| Formula | Symmetry | System | Functional | Remark | Electron work function [eV] |
|---|---|---|---|---|---|
| MnAl4 | - | (110) film, ~9 Å slab cut parallel to the {210} planes of the cubic parent structure | PBEsol | - | 4.13 |
| FeCoNi3 | Cmcm | (110) slab, 13.8-Å-thick slab | BEEF-vdW | - | 4.73 |
| ordered Hf0.5Ti0.5Si2 | Pmma | (100) slab, 9.0-Å-thick slab | r2SCAN | - | 4.49 |
| ordered PtS0.75Se1.25 | - | N-on-Se substitution (site 4 of 5) in a sheet, x_N = 6.67% | PBEsol | doubtful | 5.13 |
| HfTaS2Se2 | - | Sb substituting for Hf in a sheet, 1 in 6 | vdW-DF3-opt1 | doubtful | 5.15 |
| MgRhSb | F-43m | (110) slab, 10.9-Å-thick slab | HSE06 | - | 4.21 |
| LaHg2 | P6/mmm | (11-20) slab, 5.0-Å-thick slab | PBEsol | - | 3.76 |
| Mg3Zr4 | - | (101) film, approximately 9 Å thick, {771} in cubic notation, with indium replacing the outermost magnesium | vdW-DF3-opt2 | - | 3.77 |
| Hf2Ni2Zn3 | C2/m | (100) slab, 12.3-Å-thick slab | PBEsol | - | 3.94 |
| LuAlSi | Cmcm | (110) slab, 14.7-Å-thick slab | N12 | - | 3.95 |
| YPd2Sb | - | (11-20) film, ≈11-Å-thick layer with the outermost Pd substituted by Ni, indices in the ordered crystal's lattice basis | PBEsol | - | 3.94 |
| Nb5Cu | P4/mmm | (110) surface, 9.3 Å film | LDA | - | 4.33 |
| CaPdBi | - | (110) film, film thickness ~7 Å | LDA | - | 3.88 |
| Y6Bi3TeSe2 | C2/m | (010) slab, 19.2-Å-thick slab | r2SCAN | - | 3.15 |
| Cu2InFeSe4 | I-42m | (100) slab, 11.3-Å-thick slab | r2SCAN | - | 5.21 |
| HfZr2Rh3 | Immm | (010) slab, 8.7-Å-thick slab | LDA | - | 3.93 |